Calculated properties

interface of β-(AlxGa1−x)2O3 (x = 0.625) with β-Al1.25In0.25Ga0.5O3 grown on β-Al0.5Ga1.5O3(001)
functional: a dielectric-dependent hybrid with spin–orbit coupling
conduction band offset of β-Al1.25In0.25Ga0.5O3 with respect to β-Al1.25Ga0.75O3: -0.489 eV
computed Eg(β-Al1.25Ga0.75O3): 6.49 eV
computed Eg(β-Al1.25In0.25Ga0.5O3): 6.00 eV

AlAs0.875P0.125/In0.5Ga0.5P on AlAs(001)
functional: HSE06 with spin–orbit coupling
conduction band offset of In0.5Ga0.5P with respect to AlAs0.875P0.125: 0.0973 eV
valence band offset of AlAs0.875P0.125 with respect to In0.5Ga0.5P: -0.123 eV
computed Eg(AlAs0.875P0.125): 1.95 eV
computed Eg(In0.5Ga0.5P): 1.93 eV

interface of Ba0.5Sr0.5Zr0.25Sn0.75O3 with SrSnO3 grown on KNbO3(001)
functional: a dielectric-dependent hybrid with spin–orbit coupling
remark: this method failed a lab check: barrier for electrons
conduction band offset of SrSnO3 with respect to Ba0.5Sr0.5Zr0.25Sn0.75O3: -0.898 eV

interface of GaAs with In0.375Al0.125Ga0.5As0.5625P0.4375 grown on GaAs(001)
functional: HSE06 with spin–orbit coupling
conduction band offset of In0.375Al0.125Ga0.5As0.5625P0.4375 with respect to GaAs: 0.0656 eV
valence band offset of GaAs with respect to In0.375Al0.125Ga0.5As0.5625P0.4375: 0.159 eV
computed Eg(GaAs): 1.30 eV
computed Eg(In0.375Al0.125Ga0.5As0.5625P0.4375): 1.53 eV